Calculated properties

We ran r2SCAN-D4/SMD//B3LYP-D4 on the aqueous cleavage of the Si-O bond of Si(OSiH3)2(OH)-OSiH3 (a cluster model of SiO2) by NH2OH (by its O) (3 further explicit waters, etchant at 1 mol/L, associative path) (remark: this method missed its lab check) and found that its Gibbs energy of the reactant complex relative to the separated reactants (25 °C) is 14.6 kJ/mol, its Gibbs energy of the first transition state relative to the separated reactants (Si-O forms, 25 °C) is 37.5 kJ/mol, its Gibbs energy of the first intermediate relative to the separated reactants (adduct, 25 °C) is 27.3 kJ/mol, its Gibbs energy of the second intermediate relative to the separated reactants (adduct, 25 °C) is 82.9 kJ/mol and its Gibbs energy of the product complex relative to the separated reactants (25 °C) is 38.7 kJ/mol.
When P on Si's site in beta-MoSi2 in P6222 is calculated with hybrid DFT (HSE06) (remark: a further charge may be stable; this method missed its lab check), the highest stable charge is 1 e and the lowest stable charge is 0.00 e.
We ran r2SCAN-D4/SMD//B3LYP-D4 on the aqueous cleavage of the Si-H bond of Si(SiH3)2(OH)-H (a cluster model of silicon) by OH⁻ (3 further explicit waters, etchant at 1 mol/L, associative path) (remark: this method missed its lab check) and found that its Gibbs energy barrier at 25 °C (largest rise from the reactants or any minimum reached first) is 55.7 kJ/mol and its log10 of the Eyring rate per bond in s⁻¹ (25 °C, 1 mol/L of etchant) is 3.0.
We ran r2SCAN+rVV10 on a Cl atom (bonded to O and Zr of the surface; accepting an H bond from O) of reacted Cl2 (split into Cl (on Zr) and ClHO (with OH from the slab, on Zr)) on monoclinic ZrO2(-111) hydroxylated to 4.5 bridged OH groups/nm² (surface coverage 0.75 nm⁻²) (remark: other products may be lower) and found that its bond length Cl-O (to the surface) is 1.71 Å, its bond length Cl-Zr (to the surface) is 2.86 Å, its hydrogen-bond length from H to its acceptor (accepted from O) is 2.55 Å and its height above the adsorbate-free surface's top heavy atom is 1.2 Å.
When Al(CH3)Cl2* dissociation into AlCl2* and CH3* on Mo(111) is calculated with optB88-vdW//rev-vdW-DF2 (remark: this method puts whole depositions too far uphill), the reaction energy (each species adsorbed separately) is 0.12 eV.
We ran PBEsol ΔSCF on r2SCAN+rVV10 geometries on a surface O atom (bonded to Ir, and to Si of the adsorbate; 0.8 Å above the adsorbate-free surface's top heavy atom) beside intact adsorbed SiF2 on 0.25 ML O(fcc)/Ir(111)-(2×2) (surface coverage 0.98 nm⁻²) (remark: its lab check passed, but had no case like this; a bond of the surface opens) and found that its core-level O 1s binding energy (from the Fermi level, calibrated to one measured line) is 529.16 eV.
We ran HSE06-D3(BJ) on r2SCAN+rVV10 geometries on a 4-layer stack of BN in Ab Bc Cb Ba stacking (stacking written from the bottom layer up, anion sites capitalized) (remark: not checked against measurements) and found that its electrostatic potential step (vacuum above minus below) is 227.5 mV and its out-of-plane 2D polarization (positive upward) is 2.014 pC/m.
We ran transition-state theory on r2SCAN+rVV10 on RuO4 adsorbed on a full inhibitor layer of butylamine (bound by BuNH2 → C4H11N*; 1.7 per nm²) on amorphous Si3N4, surface groups: 4.3 NH2/nm² + 4.3 NH/nm² (at a gas pressure of 10 Pa, in a 1.16 nm² simulation cell) (remark: not checked against measurements; one patch of a glass that a learned potential made; the adsorbed precursor is ionized, so this holds only at about one per cell; the slab has a lower form; with estimated vibrations) and found that its log10 of the equilibrium fractional coverage by the intact molecule, ignoring reactions (250 °C) is -0.3.
We ran ωB97M-V//r2SCAN+rVV10 on the reaction Ge2H5* → GeH* + GeH4(g) (elimination from an adsorbed fragment; the group's GeH3 leaves with one of its own H atoms) at the two atoms of one dimer (Si-Ge2H5 and Si-H) on otherwise H-terminated Si(001)-(2×1) (surface supercell of 2.36 nm²) (remark: not checked against measurements) and found that its reaction energy (to the separated products) is 1.67 eV, its reaction energy (to the adsorbed products, before desorption) is 1.35 eV and its desorption energy of the gaseous product is 0.33 eV.
When the reaction C3H7Cl2Si* + H* → C3H8 + Cl2Si* at a full inhibitor layer of trichloro(propyl)silane (bound by Si(nPr)Cl3 + H* → SiC3H7Cl2* + HCl; 2.5 per nm²) on amorphous HfO2 with 6.7 OH/nm² (supercell area of 1.19 nm²) is calculated with r2SCAN+rVV10 (remark: this method missed its lab check on layers' densities and losses; one patch of a glass that a learned potential made), the reaction energy (to the adsorbed products) is 0.14 eV, the reaction energy (to the separated products) is 0.56 eV and the desorption energy of the gaseous product is 0.41 eV.
We ran r2SCAN+rVV10 on one K atom on free-standing graphene with a divacancy whose 4 rim atoms are each terminated by one H (at its final position after adsorption) (remark: the spin state depends on the k-mesh) and found that its Hirshfeld moment of K is 0.01 μB and its net spin moment is 0.91 μB.
When rutile-type TiO2 with 2 substitutional Al on the Ti sublattice and 1 vacancy on the O sublattice per 8-formula-unit cell ((100) film strained to lattice-match RuO2, minimum-energy configuration among those sampled, P1 space group, ideal rutile coordinate system) is calculated with PBEsol on r2SCAN+rVV10 geometries (remark: not checked against measurements; functionals give different space groups), the mean Born effective charge of O along a is -2.57 e, the mean Born effective charge of O along b is -2.58 e and the mean Born effective charge of O along c is -2.88 e.
We ran DFT (r2SCAN) on a Zn atom (bonded to 4 O; 3.74 Å from the defect) at interstitial H (charge -1; as H on metal; nearest metals Zn at 1.6 Å, Zn at 1.8 Å, In at 2.2 Å, Zn at 2.6 Å and Zn at 3.4 Å) in amorphous indium zinc oxide with an atomic In:Zn ratio of 1:3 (remark: not checked against measurements; a learned potential made the glass; usually not the lowest form at this charge; includes a lasting rearrangement of the glass; without the cell's charged background, about 0.2 eV higher per unit of positive charge; with the core hole its sign may differ) and found that its initial-state Zn 1s binding-energy shift (relative to its element's mean in the defect-free film) is -0.08 eV and its initial-state Zn 1s binding-energy shift (relative to the same atom without the defect) is 0.03 eV.
When P21/c ZrO2 with 6.25% of the cations replaced by La, charge-balanced by O vacancies at 1.56% site concentration (relaxed lattice parameters and positions (zero stress), one Zr30La2O63 SQS, no configurational averaging) is calculated with r2SCAN+rVV10 (remark: not checked against measurements), the computed band gap (counting any defect levels) is 4.0 eV.
When monoclinic (P21/c) ZrO2 with uncompensated vacancies on 1.56% of the O sites (clamped to the polar phase's (111) plane at +2% biaxial strain, in its own lowest orientation, Zr32O63 cell) is calculated with r2SCAN+rVV10, the mean Born effective charge of Zr is 5.28 e and the mean Born effective charge of O is -2.68 e.
We ran LAK on r2SCAN geometries on a Ga atom (bonded to 4 O at 1.80 to 1.90 Å) in amorphous oxide with a metal composition of In:Ga:Zn = 1:3:6 (defect-free, melt-quenched sample 4) (remark: such values missed their lab check; a learned potential made the glass) and found that its quadrupole coupling C_Q of ⁷¹Ga is -13.9 MHz.